Task: estimate the rVV10 result for a neutral Te vacancy (next to 3 Bi and 3 Sb) in BiSb2Te3 [P-3m1] (48-atom cell, from the pure elements).
Answer: E_form 1.8 eV